According to GFN1-xTB (tight binding), α-gallia [R3̄c] (under biaxial strain of -1% in the (0001) plane) has a strain energy per atom of 1.947 meV/atom and a mean biaxial stress (tension positive) of -3.053 GPa.
At the DFT (PBE) level, tausonite (strontium titanium oxide) (under uniaxial strain of +2.25% in the [111] direction) shows a strain energy per atom of 4.946 meV/atom and a σ (uniaxial, tension positive) of 5.904 GPa.
At the SevenNet-0 (machine-learned potential) level, orthorhombic NbMnC [Pnc2] (+3.6% axial strain along [001] at fixed cross-section) shows a strain energy per atom of 6.169 meV/atom and a σ (uniaxial, tension positive) of 4.865 GPa.
At the GFN1-xTB (tight binding) level, rutile (titania) (under uniaxial strain of +4.5% in the [110] direction) shows a strain energy per atom of 12.39 meV/atom and a σ (uniaxial, tension positive) of 9.090 GPa.
At the r2SCAN meta-GGA level, tetragonal calcium metaniobate [P4₂/mnm] (under biaxial strain of -2.4% in the (001) plane) (remark: doubtful) shows a strain energy per atom of 15.75 meV/atom.
At the DFT (PBEsol) level, spinel ZnCo₂S₄ (under biaxial strain of -1.2% in the (110) plane) shows a strain energy per atom of 3.229 meV/atom and a mean biaxial stress (tension positive) of -2.707 GPa.
At the DFT-LDA level, tetragonal Sr₂HfSnO₆ [P4/m] (under biaxial strain of +2% in the (001) plane) shows a strain energy per atom of 10.12 meV/atom and a mean biaxial stress (tension positive) of 6.015 GPa.
At the DFT-LDA level, orthorhombic CuSn₄ [Ccce] (under biaxial strain of -1% in the (001) plane) shows a strain energy per atom of 2.190 meV/atom and a mean biaxial stress (tension positive) of -1.274 GPa.
At the Tersoff (force field) level, BC8 carbon (under biaxial strain of +1.2% in the (110) plane) shows a strain energy per atom of 4.805 meV/atom and a mean biaxial stress (tension positive) of 11.57 GPa.
According to GFN1-xTB (tight binding), rhombohedral ordered Ge₀.₇₅Sn₀.₂₅ [R3m] (under uniaxial strain of -1.5% in the [112̄0] direction) has a strain energy per atom of 1.388 meV/atom and a σ (uniaxial, tension positive) of -1.071 GPa.
At the DFT (PBEsol) level, monoclinic Y₂ScInN₄ [Cm] (under biaxial strain of -2% in the (001) plane) shows a strain energy per atom of 12.22 meV/atom and a mean biaxial stress (tension positive) of -7.692 GPa.
At the optB88-vdW level, TiGeO4 [Cmmm] (+0.8% biaxial strain in the (001) plane) shows a strain energy per atom of 1.408 meV/atom and a mean biaxial stress (tension positive) of 2.662 GPa.